Simulation summary

Calculations on BiSn4PTe4 (space group R3m) with r2SCAN yield a density of 6.54 g/cm^3 and an atomization energy per atom of 2.96 eV atom⁻¹.

Calculations on Li5MgPd3GeSb2 (space group Imm2, no. 44) with r2SCAN+rVV10 yield an E_form of -0.63 eV atom⁻¹.

Calculations on Ca3WN3 (space group Cmcm, no. 63) with r2SCAN yield an average volume per atom of 16.5 Å3/atom.

With HSE06, we obtain for ordered Ga0.75Al0.25P (space group P-43m, no. 215) an average volume per atom of 20.4 Å3/atom.

With r2SCAN, we obtain for Cu12MgAl3S16 (space group I-43m, no. 217) an elastic shear modulus of 23 GPa and an E of 63 GPa.

Calculations on ZnPtO3 (space group R3c) with HSE06 yield a theoretical minimum vertical gap between the valence and conduction bands of 2.47 eV.

Calculations on the AlB2-type ThSi2(11-20) surface with r2SCAN yield a work function Φ of 3.71 eV.

Calculations on MgHf6N8 (space group Fm-3m) with r2SCAN yield a minimum principal-axis plasma energy ħω_p,min of 5.34 eV, an Ep,mid/Ep,max of the three principal plasma energies of 1, a fraction of incident solar radiation absorbed by a flat surface of 47 %, a T_vis (daylight, 10 nm thick film) of 90 %, a LSPR quality factor −ε′/ε″ (λ = 633 nm) of 0.00 and an optical reflectance for 633 nm light of 3 %.

Calculations on GePS (space group Pnma, no. 62) with r2SCAN yield an E_form of -0.15 eV atom⁻¹.

With r2SCAN, of the electrons alone, at long wavelengths, we obtain for ZrMo2O8 (space group C2/m, no. 12) (remark: relaxed again to a c axis 8% shorter than its try's) an optical anisotropy Δn of 0.189 and an optical refractive index of 2.054.

With HSE06, we obtain for BaSe2 (space group C222_1, no. 20) a theoretical E_gap of 1.63 eV.

Calculations on LiCu2 (space group Fd-3m, no. 227) (spin-orbit: if heavy) with anisotropic Eliashberg theory in r2SCAN yield an anisotropic Eliashberg Tc (r2SCAN, with any spin-orbit correction) of 0.0 K.

With Boltzmann equation in r2SCAN, we obtain for Be3Al2Si6O18 (space group P6/mcc) (temperature: 300) an average κL at room temperature (BTE, r2SCAN) of 16.47 W m⁻¹ K⁻¹, a lowest principal lattice thermal conductivity at room temperature from the phonon Boltzmann equation with r2SCAN force constants of 14.68 W m⁻¹ K⁻¹, a lattice thermal conductivity anisotropy ratio κ_max/κ_min at room temperature (BTE, r2SCAN) of 1.37, an average phonon linewidth-to-frequency ratio at room temperature from the Boltzmann transport equation with r2SCAN of 1.03 % and a ratio of coherence conductivity κc to total lattice thermal conductivity κL at room temperature (BTE with the r2SCAN functional) of 6.12 %. When Be3Al2Si6O18 (P6/mcc) is measured, the thermal conductivity is 6.4 W/(m K) (beryl).

Calculations on the ZrPd2Be3(20-21) surface (space group P6/mmm, no. 191) with r2SCAN+rVV10 yield a surface energy per unit area of 2.26 J m⁻².

Calculations on the HfZrPt2Ge2(201) surface (space group P-4m2, no. 115) with r2SCAN (remark: may be polar) yield a surface energy per unit area of 2.05 J m⁻².

With r2SCAN+rVV10, we obtain for ZnMnS2 (space group P-4m2, no. 115) a density of 3.80 g/cm^3, a formation energy with respect to competing phases of 10 meV atom⁻¹ and an atomization energy per atom of 3.85 eV atom⁻¹.

Calculations on Ba6PtTi2O11 (space group Immm, no. 71) with r2SCAN+rVV10 with independent particles and HSE06's gap, at long wavelengths yield a Δn(ω→0) in the IPA of 0.060 and a static refractive index in the independent-particle approximation of 2.16.

Calculations on K2CdGeSe4 (space group Pca2_1, no. 29) with r2SCAN+rVV10 yield a compression modulus of 23 GPa.

With r2SCAN, we obtain for HgCdSbP3 (space group P4_1, no. 76) an elastic shear modulus of 23 GPa and an E of 60 GPa.

Calculations on ordered AuCd0.75Zn0.25 (space group P4/mmm, no. 123) with r2SCAN yield a current spin polarization (I_maj − I_min)/(I_maj + I_min) of 0.00 %, a minimum plasma frequency over all directions of 8.25 eV, a free-carrier plasma frequency along the direction where it is highest of 8.54 eV, a resistivity × mean free path (ρλ) of 10.1 10⁻¹⁶ Ω m², a product of bulk resistivity and mean free path along the most favourable axis of 9.8 10⁻¹⁶ Ω m² and a resistivity–mean free path product along the least favorable axis of 10.3 10⁻¹⁶ Ω m².

With r2SCAN, we obtain for RbGeF3 (space group Pna2_1, no. 33) an elastic shear modulus of 7 GPa and an E of 18 GPa.

Calculations on Pb5SnTe6 (space group P-3m1, no. 164) with vdW-DF-cx yield a compression modulus of 44 GPa.

With r2SCAN+rVV10, we obtain for the Ba4ZnGaN4(100) surface (space group C2/m, no. 12) a surface energy per unit area of 0.68 J m⁻².

Calculations on KAuS (space group Cmcm, no. 63) with r2SCAN+rVV10 yield a density of 5.65 g/cm^3, a formation energy with respect to competing phases of -22 meV atom⁻¹ and an atomization energy per atom of 3.45 eV atom⁻¹.

Calculations on Fe3Se (space group P4/nmm, no. 129) with r2SCAN (remark: the magnetic order is undecided) yield a site magnetic moment (max.) of 2.91 μ_B, a magnetisation μ0M of 1.51 T, a magnitude of the spin polarization at the Fermi level of 3 % and a min(E_non-FM) − EFM of 2.3 meV per magnetic atom.

Calculations on ScNb3O6 (space group P-62m, no. 189) with HSE06 yield a theoretical minimum vertical gap between the valence and conduction bands of 2.04 eV, a theoretical band-gap energy (incl. SOC) of 1.47 eV, a density of 5.88 g/cm^3 and a formation energy with respect to competing phases of 15 meV atom⁻¹.

With rev-vdW-DF2, we obtain for BiTe5 (space group Cmcm, no. 63) an E_form of -0.03 eV atom⁻¹.

Calculations on LaHTe (space group P-6m2, no. 187) with r2SCAN yield a compression modulus of 64 GPa.

With r2SCAN+U, we obtain for NaV4O9 (space group Pc, no. 7) (remark: the magnetic order is undecided) a net magnetic moment μ of 0.07 μB per atom.

Calculations on HfSn2O6 (space group Pnnm, no. 58) (temperature: 300, grain: 20, mass of: Sn, mass: 178.5) with Boltzmann equation in PET-MAD, on a structure that the potential relaxed and DFT didn't, with Sn's mass set to 178.5 yield a coherence fraction κC/κL at room temperature (MLIP, BTE, one element's mass changed) of 2.49 %, a proportion of heat-carrying phonon scattering due to 4-phonon interactions at room temperature (Peierls-Boltzmann equation, machine-learning force field, one element assigned a different mass) of 3.6 %, a mean free path above which phonons carry half of the heat at room temperature (Boltzmann transport equation, machine-learned potential, altered mass for one element) of 82.1 nm, an a-axis lattice thermal conductivity at room temperature (BTE, machine-learned potential, atomic mass of one element modified) of 21.76 W m⁻¹ K⁻¹, a κL along b at room temperature (BTE, MLIP, one element's mass modified) of 26.73 W m⁻¹ K⁻¹ and a κ_lat,c (300 K, BTE, ML potential, mass substitution on one element) of 40.37 W m⁻¹ K⁻¹.

Calculations on LaTiRuO6 (space group P6_322, no. 182) (temperature: 300) with Boltzmann equation in r2SCAN+U (remark: without scattering by spins) yield an average lattice thermal conductivity at room temperature from the Boltzmann transport equation with r2SCAN+U of 5.74 W m⁻¹ K⁻¹, a r2SCAN+U BTE phonon thermal conductivity κph in the direction of poorest heat conduction at room temperature of 5.59 W m⁻¹ K⁻¹ and a lattice thermal conductivity anisotropy κ_max/κ_min at room temperature (r2SCAN+U, BTE) of 1.04.

With r2SCAN, with independent particles, we obtain for Mn2Al8C5 (space group R-3m, no. 166) a film extinction coefficient at 248 nm of 1.69 and a film n at 248 nm of 2.82.